SeO$_2$ (P2$_1$, no. 4)
functional: LDA
remark: doubtful: it includes the strain energy of another functional's geometry
E$_f$: -0.9 eV per atom
experimental value: SeO2 (P42/mbc): formation enthalpy -225.35 kJ/mol, or -0.77853 eV/atom (298 K)

LiZrCoSi (F-43m)
functional: PBEsol
E$_f$: -0.6 eV per atom

VW4C3 (I4/mcm)
functional: r2SCAN
E$_f$: 0.4 eV per atom

Pb$_4$AlAu$_3$Sr$_2$ (P$\bar{4}$m2, no. 115)
functional: SevenNet-l3i5 (machine-learned potential)
E$_f$: -0.4 eV per atom

TiSiC$_2$ (P$\bar{4}$m2, no. 115)
functional: PET-MAD-S 1.6 (machine-learned potential)
E$_f$: -0.2 eV per atom

Cd$_2$PdY$_3$ (P4/mmm, no. 123)
functional: PET-OMat-S (machine-learned potential)
E$_f$: -0.5 eV per atom

ordered AlP$_{0.8}$Sb$_{0.2}$ (R3m, no. 160)
functional: OFR2
remark: doubtful: it includes the strain energy of another functional's geometry
E$_f$: -0.5 eV per atom

Cr$_3$As$_2$O$_8$ (P$\bar{1}$, no. 2)
functional: HSE06
remark: not the ground state
E$_f$: -1.6 eV per atom